Simulation summary

With PBE0-D3(BJ)/SMD//B3LYP-D4 with no outer waters, we obtain for the aqueous conversion of [MoO2(C7H4O3)(OH)(H2O)]⁻ (distorted octahedral, singlet, ligand bound by 1 carboxyl O and 1 phenolic O) to [MoO2(C7H4O3)(OH)]⁻ (trigonal bipyramidal, singlet, ligand bound by 1 carboxyl O and 1 phenolic O) (balanced by liquid water; ligand, in any protonation state: salicylate) (remark: not checked against measurements) a standard Gibbs energy change at 25 °C of -8.6 kJ/mol.